{"formula": "clean m-HfO2(001)", "case": "N atom (bonded to 2 C and Hf; one of 2 alike) of intact adsorbed Hf(NMe2)4, coverage 0.95 per nm²", "xc": "r2SCAN ΔSCF on r2SCAN+rVV10 geometries", "remark": "not checked against measurements; the surface is metastable, as it has a lower form; partly dissociated, with a bond stretched by over 18%; includes a rearrangement of the slab", "core-level N 1s binding-energy shift (relative to N bonded to 2 C and Hf in gaseous Hf(NMe2)4) [eV]": -0.21, "initial-state part of the N 1s shift (relative to N bonded to 2 C and Hf in gaseous Hf(NMe2)4) [eV]": 0.79, "final-state (screening) part of the N 1s shift (relative to N bonded to 2 C and Hf in gaseous Hf(NMe2)4) [eV]": -1.00}